revPBE predicts that an atomically thin sheet of TiSTe (+1.5% in-plane uniaxial strain perpendicular to the shortest lattice vector, other dimensions fixed) has a DOS near E_F (about ±0.2 eV) of 0.298 states/eV per atom, a strain energy of 1.432 meV atom⁻¹ and a uniaxial stress as force per unit width (positive for tension) of 0.832 N/m. DFT (LDA) predicts that hexagonal CoPdGe (space group P-62m) (remark: doubtful: it includes the strain energy of another functional's geometry) has a formation energy per atom of -0.28 eV/atom. PET-OMAD-S (machine-learned potential) gives GeSi5N8 (space group R-3m) (at 6 GPa) a mean atomic volume of 8.4 Å3/atom. DFT-r2SCAN predicts that rocksalt gallium antimonide has a DOS near E_F (about ±0.2 eV) of 0.560 states/eV per atom and an average Fermi velocity of 11.54 10⁵ m/s.